Relaxed structures from a DFT study of C on P's site at the Ga core of the 30° Shockley partial in GaP (F-43m)

They can include metastable forms and reference structures, such as a clean host or a free molecule. Learned potentials proposed many of the starting structures, and made any amorphous part.

The defect in the dipole's cell (CGa288P287, charge +2), relaxed in r2SCAN:
576
Lattice="20.6184 -18.908 0.9328 19.5518 18.908 -0.8187 0 0 15.4207" pbc="T T T"
P 12.014 9.04 -0.342
P 16.536 5.897 -0.172
Ga 25.485 6.674 -0.16
P 18.741 9.035 -0.158
P 25.42 9.026 -0.192
Ga 14.258 9.818 -0.225
Ga 20.97 9.813 -0.15
Ga 27.645 9.785 -0.243
P 14.282 12.19 -0.205
P 21.078 2.746 -0.053
Ga 16.598 3.54 -0.104
Ga 23.293 3.537 -0.075
P 23.254 5.892 -0.125
Ga 18.768 6.674 -0.139
P 20.969 12.175 -0.123
Ga 16.526 12.967 -0.134
Ga 23.193 12.954 -0.148
P 16.585 15.334 -0.053
P 23.211 15.315 -0.08
Ga 18.831 16.131 -0.028
P 12.471 -0.446 0.143
P 18.978 -0.396 0.076
Ga 14.627 0.395 0.058
Ga 21.195 0.389 0.066
Ga 19.106 -2.755 0.181
Ga 25.839 -2.752 0.245
Ga 12.493 -2.813 0.279
P 28.166 -6.677 0.394
P 30.42 -3.461 0.393
Ga 10.317 -6.066 0.453
Ga 30.405 -5.858 0.486
P 10.346 -3.75 0.455
P 8.079 -6.771 0.58
Ga 5.865 -2.797 0.682
Ga 32.687 -2.758 0.782
P 5.904 -0.418 0.818
Ga 3.756 0.42 0.921
P 32.939 -0.38 1.107
P 39.625 -0.406 1.057
Ga 37.424 0.406 1.111
P 4.056 2.769 1.149
Ga 6.328 3.538 1.215
P 6.381 5.9 1.319
Ga 33.199 3.665 1.393
Ga 30.971 0.704 1.545
P 33.143 5.988 1.52
Ga 8.637 6.654 1.502
P 9.212 -0.606 1.613
P 10.985 2.694 1.626
P 30.973 2.981 1.643
Ga 10.892 9.846 1.562
Ga 13.213 3.527 1.736
P 13.162 5.89 1.661
Ga 15.401 6.675 1.741
P 15.385 9.04 1.716
P 28.765 9.004 1.665
Ga 24.308 9.806 1.744
P 17.726 2.748 1.847
Ga 26.606 3.574 1.794
P 19.89 5.891 1.797
P 26.626 5.919 1.763
Ga 22.116 6.671 1.791
P 22.083 9.03 1.774
Ga 17.622 9.817 1.767
P 17.635 12.182 1.795
P 24.297 12.165 1.762
Ga 19.868 12.965 1.814
P 24.413 2.751 1.857
Ga 19.949 3.533 1.859
Ga 28.911 6.63 1.885
P 19.916 15.329 1.891
Ga 22.146 16.127 1.875
P 15.653 -0.401 2.038
P 22.348 -0.4 1.996
P 28.998 -0.371 1.986
Ga 11.304 0.37 1.995
Ga 17.864 0.392 2
Ga 24.561 0.4 1.972
P 18.007 -16.136 2.107
Ga 20.235 -15.339 2.078
P 20.241 -3.541 2.115
Ga 15.778 -2.761 2.137
Ga 22.466 -2.758 2.122
P 20.29 -12.979 2.161
Ga 15.821 -12.173 2.231
Ga 22.525 -12.196 2.172
P 15.86 -9.822 2.245
P 22.551 -9.831 2.204
Ga 24.788 -9.052 2.25
Ga 18.082 -9.042 2.203
P 18.067 -6.684 2.19
P 24.785 -6.684 2.227
Ga 20.292 -5.901 2.177
P 13.573 -3.565 2.224
P 26.995 -3.525 2.214
Ga 13.61 -5.926 2.265
Ga 27.023 -5.899 2.298
Ga 9.19 -2.894 2.305
Ga 29.238 -2.738 2.27
P 29.276 -9.871 2.396
Ga 11.411 -9.08 2.387
P 11.405 -6.73 2.4
P 31.528 -6.676 2.449
Ga 6.963 -5.97 2.509
Ga 33.778 -5.919 2.644
P 6.975 -3.616 2.557
Ga 7.212 0.386 2.626
P 33.821 -3.542 2.719
Ga 36.088 -2.776 2.809
P 2.726 -0.411 2.854
Ga 0.531 0.404 2.907
P 36.261 -0.403 3.009
Ga 34.088 0.467 3.07
P 7.497 2.705 3.131
P 34.239 2.813 3.306
Ga 31.785 6.627 3.443
Ga 9.779 3.439 3.479
P 9.773 5.83 3.461
C 29.872 5.976 3.534
P 12.013 9.038 3.516
Ga 29.834 3.981 3.552
Ga 12.012 6.656 3.564
Ga 14.255 9.823 3.63
Ga 27.654 9.827 3.576
P 14.351 2.741 3.706
P 27.754 2.844 3.72
P 16.53 5.89 3.685
P 23.236 5.894 3.718
Ga 18.764 6.671 3.717
Ga 25.459 6.672 3.669
P 18.741 9.034 3.697
P 25.429 9.034 3.655
Ga 20.972 9.815 3.704
P 14.274 12.198 3.65
P 20.981 12.18 3.731
Ga 16.518 12.969 3.721
Ga 23.208 12.965 3.705
P 21.076 2.744 3.796
Ga 16.588 3.529 3.755
Ga 23.287 3.538 3.775
P 16.567 15.336 3.802
P 23.256 15.331 3.772
Ga 18.811 16.129 3.826
P 19.008 -0.404 3.919
P 25.684 -0.379 3.93
Ga 14.476 0.39 3.935
Ga 21.213 0.388 3.904
Ga 27.861 0.499 3.879
P 21.329 -16.138 4.001
Ga 16.915 -15.327 4.049
Ga 23.571 -15.342 4.015
Ga 19.113 -2.764 4.032
P 12.232 -0.42 4.04
P 16.949 -12.97 4.127
P 23.635 -12.982 4.103
Ga 19.177 -12.187 4.094
P 19.198 -9.826 4.127
Ga 21.428 -9.044 4.127
P 21.418 -6.681 4.112
Ga 16.941 -5.92 4.117
Ga 23.651 -5.901 4.14
P 16.899 -3.557 4.06
P 23.608 -3.535 4.071
Ga 12.441 -2.774 4.137
Ga 25.841 -2.744 4.11
Ga 25.88 -12.206 4.169
P 25.912 -9.838 4.191
Ga 14.719 -9.089 4.182
P 14.725 -6.723 4.174
P 12.51 -9.912 4.266
Ga 28.156 -9.06 4.298
P 28.165 -6.678 4.253
Ga 10.262 -5.903 4.312
Ga 30.406 -5.871 4.348
P 10.222 -3.511 4.324
P 30.422 -3.474 4.268
P 8.065 -6.727 4.423
Ga 5.938 -2.797 4.532
Ga 32.689 -2.755 4.646
P 6.183 -0.428 4.628
Ga 3.938 0.393 4.743
P 39.553 -0.406 4.911
P 32.921 -0.377 4.969
Ga 37.354 0.411 4.97
P 4.087 2.756 4.994
Ga 6.346 3.526 5.056
P 6.391 5.894 5.163
Ga 28.919 6.63 5.21
Ga 33.189 3.654 5.277
P 33.141 5.982 5.292
Ga 30.942 0.699 5.415
P 30.951 2.978 5.421
Ga 8.642 6.654 5.351
Ga 10.893 9.846 5.419
P 10.943 2.67 5.506
P 13.151 5.873 5.521
P 28.766 9.003 5.456
Ga 13.194 3.503 5.601
Ga 26.589 3.585 5.633
P 26.634 5.926 5.559
Ga 15.393 6.666 5.596
Ga 22.116 6.669 5.643
P 15.381 9.034 5.567
P 22.083 9.027 5.628
Ga 17.62 9.814 5.619
Ga 24.307 9.802 5.586
P 17.636 12.18 5.644
P 24.292 12.159 5.621
P 17.731 2.747 5.698
P 24.399 2.753 5.709
Ga 19.953 3.532 5.712
P 19.891 5.889 5.652
Ga 19.87 12.966 5.663
P 19.92 15.331 5.733
Ga 22.15 16.132 5.713
P 15.674 -0.406 5.834
P 28.976 -0.377 5.849
Ga 17.879 0.391 5.82
Ga 24.519 0.4 5.831
Ga 20.222 -15.338 5.935
P 22.317 -0.404 5.851
P 17.99 -16.135 5.965
P 20.282 -12.979 6.015
Ga 22.517 -12.191 6.028
P 18.063 -6.686 6.048
Ga 20.288 -5.904 6.033
P 13.577 -3.57 6.043
P 20.235 -3.544 5.973
Ga 15.78 -2.765 5.974
Ga 22.458 -2.761 5.978
Ga 11.177 0.361 6.045
Ga 15.819 -12.173 6.052
P 15.858 -9.823 6.101
P 22.547 -9.83 6.059
Ga 24.785 -9.052 6.107
Ga 18.08 -9.044 6.057
P 24.782 -6.685 6.083
Ga 13.614 -5.93 6.099
P 26.989 -3.528 6.075
Ga 29.232 -2.743 6.141
P 29.278 -9.872 6.249
Ga 11.41 -9.083 6.173
P 11.407 -6.735 6.186
Ga 27.02 -5.902 6.157
P 31.528 -6.677 6.31
Ga 6.957 -5.981 6.374
Ga 9.159 -2.891 6.373
Ga 33.774 -5.91 6.503
P 6.952 -3.632 6.452
P 33.812 -3.532 6.589
P 2.752 -0.402 6.639
Ga 36.079 -2.77 6.669
Ga 0.546 0.404 6.706
Ga 7.083 0.404 6.68
P 36.223 -0.399 6.881
Ga 34.025 0.448 7.003
P 7.46 2.734 7.008
P 9.157 -0.599 7.06
P 34.224 2.799 7.179
Ga 9.756 3.459 7.348
P 9.764 5.843 7.32
P 29.855 5.987 7.322
Ga 32.08 6.728 7.274
Ga 29.864 3.657 7.427
Ga 12.009 6.659 7.421
P 12.014 9.039 7.371
Ga 27.647 9.782 7.397
P 16.536 5.896 7.539
Ga 25.484 6.674 7.492
P 25.422 9.026 7.504
Ga 14.257 9.822 7.482
P 14.281 12.194 7.499
P 14.375 2.74 7.56
P 27.696 2.788 7.562
Ga 16.6 3.539 7.606
Ga 23.288 3.536 7.634
P 23.252 5.892 7.563
Ga 18.769 6.673 7.571
P 18.741 9.034 7.552
Ga 20.971 9.812 7.557
P 20.969 12.174 7.586
Ga 16.525 12.969 7.572
Ga 23.193 12.954 7.559
P 16.584 15.334 7.647
P 23.211 15.315 7.629
Ga 27.802 0.447 7.732
P 21.074 2.745 7.654
Ga 18.829 16.132 7.675
P 21.335 -16.139 7.844
P 18.975 -0.398 7.78
P 25.627 -0.402 7.768
Ga 14.629 0.394 7.768
Ga 21.19 0.387 7.766
Ga 16.899 -15.331 7.91
Ga 23.577 -15.346 7.857
P 23.638 -12.985 7.949
Ga 19.164 -12.193 7.945
P 16.887 -3.542 7.916
P 23.592 -3.548 7.925
Ga 19.104 -2.756 7.888
P 12.473 -0.445 7.853
P 16.931 -12.973 7.97
Ga 25.885 -12.216 8.018
P 19.194 -9.832 7.98
P 25.912 -9.845 8.043
Ga 21.424 -9.051 7.983
Ga 14.739 -9.047 8.037
P 14.723 -6.689 8.031
P 21.412 -6.689 7.967
Ga 16.941 -5.903 7.974
Ga 23.643 -5.911 7.995
Ga 12.494 -2.813 7.987
Ga 25.818 -2.757 7.966
P 12.521 -9.823 8.114
P 28.164 -6.681 8.109
P 30.425 -3.469 8.13
Ga 28.156 -9.063 8.153
Ga 10.317 -6.066 8.155
Ga 30.403 -5.862 8.205
P 10.346 -3.75 8.164
P 8.08 -6.773 8.264
Ga 5.865 -2.797 8.392
Ga 32.692 -2.706 8.522
P 5.904 -0.418 8.526
Ga 3.756 0.42 8.627
P 39.617 -0.404 8.747
Ga 37.412 0.404 8.798
P 32.843 -0.35 8.894
P 4.056 2.769 8.857
Ga 6.328 3.537 8.926
P 6.38 5.9 9.03
Ga 33.157 3.624 9.144
P 33.193 5.964 9.185
Ga 8.636 6.653 9.213
P 9.212 -0.606 9.325
P 10.986 2.693 9.336
P 30.948 2.896 9.328
Ga 28.764 6.737 9.297
P 28.748 9.076 9.338
Ga 10.892 9.847 9.275
Ga 13.214 3.526 9.447
P 13.163 5.889 9.373
P 26.566 5.908 9.44
P 15.386 9.04 9.423
Ga 24.311 9.805 9.442
Ga 26.608 3.554 9.512
P 19.898 5.891 9.505
Ga 15.403 6.675 9.451
Ga 22.127 6.67 9.493
P 22.087 9.029 9.482
Ga 17.623 9.818 9.476
P 17.636 12.183 9.502
P 24.299 12.163 9.469
Ga 19.869 12.966 9.522
P 28.879 -0.396 9.644
P 17.729 2.749 9.558
P 24.405 2.749 9.568
Ga 19.953 3.532 9.571
P 19.915 15.33 9.597
Ga 22.145 16.126 9.583
P 15.657 -0.399 9.748
P 22.316 -0.405 9.706
Ga 11.304 0.369 9.706
Ga 17.87 0.393 9.71
Ga 24.518 0.393 9.688
P 18.001 -16.138 9.812
Ga 20.229 -15.342 9.784
P 20.233 -3.544 9.825
Ga 15.78 -2.758 9.846
Ga 22.455 -2.763 9.833
P 20.282 -12.982 9.864
Ga 15.857 -12.175 9.924
Ga 22.518 -12.2 9.88
P 22.544 -9.837 9.913
Ga 18.085 -9.043 9.912
P 18.066 -6.684 9.899
P 24.774 -6.695 9.937
Ga 20.289 -5.904 9.887
P 13.575 -3.561 9.933
P 26.968 -3.545 9.927
Ga 30.929 0.638 9.946
P 15.864 -9.822 9.952
Ga 24.781 -9.06 9.959
Ga 13.613 -5.92 9.972
Ga 27.009 -5.91 10.01
Ga 9.191 -2.896 10.014
Ga 29.194 -2.723 9.974
P 29.277 -9.872 10.107
Ga 11.423 -9.073 10.075
P 11.406 -6.725 10.106
P 31.532 -6.677 10.162
Ga 6.968 -5.982 10.208
P 6.977 -3.625 10.263
Ga 7.21 0.384 10.337
Ga 33.783 -5.918 10.352
P 33.838 -3.55 10.427
Ga 36.102 -2.778 10.517
P 2.725 -0.411 10.557
Ga 0.529 0.405 10.605
P 36.327 -0.416 10.712
Ga 34.14 0.379 10.79
P 7.496 2.704 10.842
P 34.248 2.761 11.017
Ga 32.092 6.731 11.134
Ga 9.778 3.438 11.189
P 9.772 5.829 11.172
P 12.014 9.037 11.226
Ga 29.884 3.712 11.269
P 29.854 6.028 11.253
Ga 12.012 6.655 11.275
Ga 14.257 9.82 11.339
Ga 27.64 9.828 11.289
P 14.354 2.741 11.417
P 27.731 2.762 11.428
P 16.536 5.891 11.395
P 23.24 5.893 11.43
Ga 18.773 6.672 11.428
Ga 25.458 6.685 11.378
P 18.745 9.034 11.407
P 25.422 9.039 11.367
Ga 20.976 9.814 11.414
P 14.278 12.191 11.358
P 20.982 12.18 11.44
Ga 16.521 12.965 11.432
Ga 23.211 12.963 11.415
P 21.081 2.746 11.511
Ga 16.591 3.53 11.466
Ga 23.294 3.535 11.491
P 16.576 15.33 11.512
P 23.255 15.33 11.482
Ga 18.816 16.127 11.537
P 19.01 -0.4 11.635
P 25.612 -0.407 11.643
Ga 14.479 0.391 11.646
Ga 21.215 0.39 11.627
Ga 27.801 0.387 11.585
P 21.328 -16.137 11.706
Ga 23.569 -15.343 11.723
Ga 19.117 -2.758 11.745
Ga 16.904 -15.337 11.757
P 16.958 -12.977 11.836
P 23.632 -12.982 11.813
Ga 19.181 -12.192 11.804
P 19.197 -9.83 11.837
Ga 21.425 -9.05 11.838
P 21.41 -6.688 11.823
Ga 16.954 -5.905 11.829
P 23.587 -3.551 11.782
P 16.904 -3.546 11.771
Ga 12.441 -2.773 11.848
Ga 25.813 -2.76 11.82
P 12.234 -0.419 11.75
Ga 25.878 -12.205 11.879
P 25.912 -9.837 11.9
Ga 14.759 -9.047 11.893
P 14.739 -6.694 11.885
Ga 23.641 -5.912 11.85
P 12.546 -9.839 11.976
Ga 28.157 -9.056 12.008
P 28.169 -6.674 11.96
Ga 10.264 -5.904 12.023
P 10.222 -3.513 12.034
P 30.439 -3.45 11.961
P 8.066 -6.727 12.134
Ga 30.408 -5.845 12.05
Ga 5.94 -2.806 12.242
P 6.18 -0.434 12.339
Ga 32.73 -2.741 12.356
Ga 31.012 0.634 12.446
Ga 3.933 0.391 12.453
P 39.583 -0.41 12.622
P 33.064 -0.412 12.735
Ga 37.394 0.407 12.676
P 4.085 2.755 12.703
Ga 6.345 3.526 12.766
P 6.389 5.894 12.873
Ga 33.191 3.631 12.964
P 33.206 5.969 13.041
P 30.998 2.878 13.14
Ga 8.641 6.654 13.06
Ga 10.892 9.85 13.126
P 10.943 2.669 13.216
P 13.152 5.873 13.231
Ga 28.767 6.738 13.237
P 28.749 9.076 13.211
Ga 13.194 3.503 13.312
Ga 26.613 3.553 13.343
P 26.568 5.909 13.306
Ga 15.395 6.666 13.305
P 15.382 9.033 13.278
P 22.085 9.027 13.341
Ga 17.621 9.814 13.331
Ga 24.309 9.802 13.308
P 24.293 12.158 13.335
P 17.733 2.749 13.411
P 24.41 2.749 13.427
Ga 19.956 3.533 13.426
P 19.9 5.891 13.366
Ga 22.128 6.669 13.363
P 17.637 12.179 13.357
Ga 19.871 12.965 13.374
P 19.921 15.33 13.447
Ga 22.151 16.131 13.425
P 15.676 -0.404 13.547
P 29.083 -0.338 13.485
Ga 17.881 0.393 13.536
Ga 20.226 -15.337 13.643
P 22.322 -0.403 13.58
Ga 24.526 0.394 13.56
P 17.999 -16.135 13.671
P 20.282 -12.977 13.73
Ga 22.517 -12.19 13.74
Ga 20.291 -5.902 13.746
P 20.236 -3.542 13.688
Ga 15.782 -2.762 13.687
Ga 22.459 -2.761 13.693
Ga 15.867 -12.17 13.78
P 15.869 -9.818 13.814
P 22.548 -9.829 13.77
Ga 24.786 -9.05 13.817
Ga 18.089 -9.04 13.771
P 18.068 -6.681 13.76
P 24.785 -6.684 13.792
Ga 13.618 -5.924 13.814
P 13.578 -3.566 13.755
P 26.997 -3.524 13.773
Ga 29.228 -2.685 13.806
Ga 11.177 0.361 13.755
Ga 11.424 -9.077 13.908
P 11.409 -6.73 13.9
Ga 27.023 -5.894 13.86
P 29.278 -9.871 13.959
P 31.53 -6.672 14.013
Ga 6.961 -5.992 14.096
Ga 9.159 -2.893 14.084
Ga 33.782 -5.925 14.214
P 6.953 -3.64 14.165
P 33.835 -3.556 14.292
Ga 36.096 -2.775 14.382
P 2.754 -0.403 14.356
Ga 0.55 0.405 14.427
Ga 7.081 0.403 14.389
P 36.305 -0.409 14.603
Ga 34.132 0.445 14.65
P 7.459 2.733 14.718
P 9.155 -0.6 14.769
P 34.252 2.797 14.871
P 9.764 5.843 15.029
Ga 32.088 6.731 14.993
Ga 9.755 3.459 15.058
Ga 29.899 3.648 15.077
Ga 12.009 6.66 15.129
P 29.872 5.981 15.17
P 14.374 2.74 15.27
P 27.728 2.792 15.284
Ga 27.901 0.45 15.374
P 25.703 -0.393 15.485
P 21.335 -16.138 15.556
Ga 16.917 -15.326 15.617
Ga 23.578 -15.346 15.568
P 16.889 -3.541 15.629
P 23.607 -3.54 15.636
P 16.942 -12.969 15.708
P 23.639 -12.984 15.661
Ga 19.172 -12.188 15.668
Ga 25.886 -12.214 15.728
P 19.2 -9.828 15.695
Ga 14.742 -9.045 15.749
Ga 21.429 -9.046 15.695
P 14.725 -6.688 15.744
P 21.419 -6.683 15.679
Ga 16.943 -5.901 15.686
Ga 23.651 -5.903 15.704
P 12.524 -9.821 15.838
P 25.914 -9.842 15.754
Ga 28.157 -9.06 15.862
